{"formula": "an intermediate of the gas-phase protolysis Pt(CH2CHCH2)2 + HI → Pt(CH2CHCH2)I + CH3CHCH2", "case": "singlet, whose only reacting bonds are the old Pt-C and the new Pt-I", "xc": "r2SCAN-D4//ωB97X-D3(BJ)", "remark": "not checked against measurements", "enthalpy relative to the separated reactants at 298 K [kJ mol⁻¹]": -38.7}
{"formula": "product complex (PC) for CuCl + HBr → CuBr + HCl (protolysis, gas phase)", "case": "spin singlet", "xc": "ωB97M-V//ωB97X-D3(BJ)", "remark": "not checked against measurements", "enthalpy relative to the separated reactants at 298 K [kJ mol⁻¹]": -96.6}
{"formula": "reactant complex of the gas-phase abstraction Ru(MeCp)2 + CH3 → Ru(cyclo[C(CH2)CHCHCHCH])(MeCp) + CH4", "case": "doublet state", "xc": "ωB97M-V//ωB97X-D3(BJ)", "remark": "not checked against measurements", "enthalpy relative to the separated reactants at 298 K [kJ mol⁻¹]": -0.8}
{"formula": "reactant complex of the gas-phase oxidative addition WCp2 + HF → WHCp2F", "case": "triplet state", "xc": "PW6B95-D3(BJ)//ωB97X-D3(BJ)", "remark": "not checked against measurements; strong spin-orbit coupling is left out", "enthalpy relative to the separated reactants at 298 K [kJ mol⁻¹]": -30.7}
{"formula": "reactant complex of the gas-phase ligand exchange Al(C2H5)2(CH3) + Al(CH3)3 → Al(C2H5)(CH3)2 + Al(C2H5)(CH3)2", "case": "spin singlet", "xc": "ωB97M-V//ωB97X-D3(BJ)", "remark": "not checked against measurements", "enthalpy relative to the separated reactants at 298 K [kJ mol⁻¹]": -89.6}
{"formula": "reactant complex of the gas-phase addition W((CH3)3CN)2(N(CH3)2)2 + SiH2Cl2 → W(SiH2ClNC(CH3)3)((CH3)3CN)(N(CH3)2)2Cl", "case": "spin singlet", "xc": "PW6B95-D3(BJ)//ωB97X-D3(BJ)", "remark": "not checked against measurements", "enthalpy relative to the separated reactants at 298 K [kJ mol⁻¹]": -28.6}
{"formula": "an intermediate of the gas-phase ligand exchange Mo(CH3)3F3 + Al(CH3)3 → Mo(CH3)4F2 + Al(CH3)2F", "case": "singlet, with both the old and the new bonds", "xc": "ωB97M-V//ωB97X-D3(BJ)", "remark": "not checked against measurements", "enthalpy relative to the separated reactants at 298 K [kJ mol⁻¹]": -88.9}
{"formula": "intermediate species in the vapor-phase ligand exchange of Ta(CH3)F4 with Al(CH3)3 producing Ta(CH3)2F3 and Al(CH3)2F", "case": "on the singlet surface, new bonds made with the old ones still present", "xc": "PW6B95-D3(BJ)//ωB97X-D3(BJ)", "remark": "not checked against measurements", "enthalpy relative to the separated reactants at 298 K [kJ mol⁻¹]": -86.5}
{"formula": "reactant complex (RC) of the protolysis ScBr2F(g) + HF(g) → ScBrF2(g) + HBr(g)", "case": "spin singlet", "xc": "r2SCAN-D4//ωB97X-D3(BJ)", "remark": "not checked against measurements", "enthalpy relative to the separated reactants at 298 K [kJ mol⁻¹]": -82.7}
{"formula": "the product complex of the gas-phase ligand exchange WH2Cl3 + AlH3 → WH3Cl2 + AlH2Cl", "case": "doublet", "xc": "ωB97M-V//ωB97X-D3(BJ) (ωB97X-V for some structures)", "remark": "not checked against measurements; a structure keeps a stray imaginary mode; strong spin-orbit coupling is left out", "enthalpy relative to the separated reactants at 298 K [kJ mol⁻¹]": -194.9}
{"formula": "reactant complex of the gas-phase protolysis Pt(CH3)(NH2)2Cp + NH3 → Pt(NH2)3Cp + CH4", "case": "spin singlet", "xc": "ωB97M-V//ωB97X-D3(BJ)", "remark": "not checked against measurements", "enthalpy relative to the separated reactants at 298 K [kJ mol⁻¹]": -35.0}
{"formula": "product complex of the gas-phase abstraction Cu(acac)2 + O → Cu(CH3C(O)CHC(CH2)O)(acac) + OH", "case": "quartet; acac: acetylacetonate", "xc": "ωB97M-V//ωB97X-D3(BJ)", "remark": "not checked against measurements", "enthalpy relative to the separated reactants at 298 K [kJ mol⁻¹]": -68.6}
{"formula": "reactant complex (RC) of the protolysis Zr(OH)2F2(g) + H2O(g) → Zr(OH)3F(g) + HF(g)", "case": "spin singlet", "xc": "PBE0-D3(BJ)//ωB97X-D3(BJ)", "remark": "not checked against measurements", "enthalpy relative to the separated reactants at 298 K [kJ mol⁻¹]": -53.4}
{"formula": "product complex of the gas-phase ligand exchange Ir(cod)Cp + Al(CH3)3 → Ir(CH3)(cod) + Al(CH3)2Cp", "case": "singlet; cod: 1,5-cyclooctadiene", "xc": "PBE0-D3(BJ)//ωB97X-D3(BJ)", "remark": "not checked against measurements", "enthalpy relative to the separated reactants at 298 K [kJ mol⁻¹]": 3.8}
{"formula": "the reactant complex of the gas-phase abstraction Al(CH3CH(CH3)O)(CH3)2 + CF3 → Al(CH3CH(CH2)O)(CH3)2 + CHF3", "case": "doublet", "xc": "r2SCAN-D4//ωB97X-D3(BJ)", "remark": "not checked against measurements", "enthalpy relative to the separated reactants at 298 K [kJ mol⁻¹]": -19.5}
{"formula": "the reactant complex of the gas-phase abstraction Al(CH3)3 + NH2 → Al(CH2)(CH3)2 + NH3", "case": "doublet", "xc": "ωB97M-V//ωB97X-D3(BJ)", "remark": "not checked against measurements", "enthalpy relative to the separated reactants at 298 K [kJ mol⁻¹]": -127.9}
{"formula": "the reactant complex of the gas-phase protolysis W(NH2)2Br3 + NH3 → W(NH2)3Br2 + HBr", "case": "doublet", "xc": "r2SCAN-D4//ωB97X-D3(BJ)", "remark": "not checked against measurements; strong spin-orbit coupling is left out", "enthalpy relative to the separated reactants at 298 K [kJ mol⁻¹]": -93.1}
{"formula": "product adduct in the gas-phase ligand-exchange reaction of InF3 with SiH(CH3)3 to give InHF2 and SiF(CH3)3", "case": "spin singlet", "xc": "PBE0-D3(BJ)//ωB97X-D3(BJ)", "remark": "not checked against measurements", "enthalpy relative to the separated reactants at 298 K [kJ mol⁻¹]": -200.8}
{"formula": "intermediate of the gas-phase ligand exchange V(N(CH3)2)4 + AlH3 → VH(N(CH3)2)3 + AlH2(N(CH3)2)", "case": "doublet, old and new bonds simultaneously present", "xc": "ωB97M-V//ωB97X-D3(BJ)", "remark": "not checked against measurements", "enthalpy relative to the separated reactants at 298 K [kJ mol⁻¹]": -139.2}
{"formula": "product complex of the gas-phase ligand exchange Sb(N(CH3)2)3 + SiH2Cl2 → Sb(N(CH3)2)2Cl + SiH2ClN(CH3)2", "case": "spin singlet", "xc": "PW6B95-D3(BJ)//ωB97X-D3(BJ)", "remark": "not checked against measurements", "enthalpy relative to the separated reactants at 298 K [kJ mol⁻¹]": -89.1}
{"formula": "the reactant complex of the gas-phase ligand exchange NbH3Cl2 + BH3 → NbH4Cl + BH2Cl", "case": "singlet", "xc": "r2SCAN-D4//ωB97X-D3(BJ)", "remark": "not checked against measurements", "enthalpy relative to the separated reactants at 298 K [kJ mol⁻¹]": -188.6}
{"formula": "product complex (PC) for SiH2I2 + CH3C(O)OH → SiH2IOC(CH3)(O) + HI (protolysis, gas phase)", "case": "spin singlet", "xc": "ωB97M-V//ωB97X-D3(BJ)", "remark": "not checked against measurements", "enthalpy relative to the separated reactants at 298 K [kJ mol⁻¹]": -23.1}
{"formula": "product complex of MoCl5 + Al(N(CH3)2)3 = Mo(N(CH3)2)Cl4 + Al(N(CH3)2)2Cl (gas-phase ligand exchange)", "case": "doublet state", "xc": "ωB97M-V//ωB97X-D3(BJ)", "remark": "not checked against measurements", "enthalpy relative to the separated reactants at 298 K [kJ mol⁻¹]": -244.6}
{"formula": "intermediate of the gas-phase ligand exchange Cu(hfac)(cod) + BH3 → CuH(cod) + BH2OC(CF3)(CHC(CF3)(O))", "case": "singlet, with both the old and the new bonds; cod: 1,5-cyclooctadiene, hfac: hexafluoroacetylacetonate", "xc": "PW6B95-D3(BJ)//ωB97X-D3(BJ)", "remark": "not checked against measurements", "enthalpy relative to the separated reactants at 298 K [kJ mol⁻¹]": -88.8}
{"formula": "encounter complex for gas-phase conversion of RuHF4 and AlH3 into RuH2F3 and AlH2F by ligand exchange", "case": "total spin 3/2", "xc": "PBE0-D3(BJ)//ωB97X-D3(BJ) (ωB97X-V for some structures)", "remark": "not checked against measurements", "enthalpy relative to the separated reactants at 298 K [kJ mol⁻¹]": -163.9}
{"formula": "the reactant complex of the gas-phase abstraction Rh(Me-amd)(CO)2 + CH3 → Rh(CH3NC(CH3)NCH2)(CO)2 + CH4", "case": "doublet; Me-amd: N,N'-dimethylacetamidinate", "xc": "PW6B95-D3(BJ)//ωB97X-D3(BJ)", "remark": "not checked against measurements", "enthalpy relative to the separated reactants at 298 K [kJ mol⁻¹]": 6.3}
{"formula": "product adduct in the gas-phase ligand-exchange reaction of TaH2Br3 with AlH3 to give TaH3Br2 and AlH2Br", "case": "spin singlet", "xc": "r2SCAN-D4//ωB97X-D3(BJ)", "remark": "not checked against measurements", "enthalpy relative to the separated reactants at 298 K [kJ mol⁻¹]": -165.6}
{"formula": "reactant complex of the gas-phase abstraction W((CH3)3CN)2(N(CH3)2)2 + CH3 → W(CH3C(CH2)(CH3)N)((CH3)3CN)(N(CH3)2)2 + CH4", "case": "doublet state", "xc": "r2SCAN-D4//ωB97X-D3(BJ)", "remark": "not checked against measurements", "enthalpy relative to the separated reactants at 298 K [kJ mol⁻¹]": -8.3}
{"formula": "pre-abstraction complex for RhH(PF3)4 + CH3 → Rh(PF3)4 + CH4 (gas phase)", "case": "doublet state", "xc": "PBE0-D3(BJ)//ωB97X-D3(BJ)", "remark": "not checked against measurements", "enthalpy relative to the separated reactants at 298 K [kJ mol⁻¹]": -7.4}
{"formula": "the reactant complex of the gas-phase ligand exchange Ti(N(CH3)2)2Cl2 + Al(CH3)3 → Ti(N(CH3)2)2(CH3)Cl + Al(CH3)2Cl", "case": "singlet", "xc": "ωB97M-V//ωB97X-D3(BJ)", "remark": "not checked against measurements", "enthalpy relative to the separated reactants at 298 K [kJ mol⁻¹]": -71.2}
{"formula": "reactant complex of the gas-phase reaction MoH2Cp2 + C6H5OH → MoH2(OC6H5)Cp + CpH", "case": "singlet; second reactant: a molecular model of a phenolic hydroxyl; surface modeled: an oxidised carbon mask, or a resist", "xc": "r2SCAN-D4//ωB97X-D3(BJ)", "remark": "not checked against measurements", "enthalpy relative to the separated reactants at 298 K [kJ mol⁻¹]": -36.7}
{"formula": "reactant complex of the gas-phase protolysis Rh(Me-amd)(CO)2 + HBr → RhBr(CO)2 + HMe-amd", "case": "singlet; HMe-amd: N,N'-dimethylacetamidine, Me-amd: N,N'-dimethylacetamidinate", "xc": "r2SCAN-D4//ωB97X-D3(BJ)", "remark": "not checked against measurements", "enthalpy relative to the separated reactants at 298 K [kJ mol⁻¹]": -45.0}